Ba₂In (P6̄2m, hexagonal)
functional: HSE06 hybrid DFT
formation enthalpy: -0.3 eV per atom